Q: What does WC give for VZn3 in Cmcm?
A: The electronic DOS in a window of about ±0.2 eV centered on the Fermi energy is 0.596 states/eV per atom, the spin polarization around the Fermi energy is -20.20 % and the largest local spin magnetic moment μ_spin is 0.617 Bohr magnetons.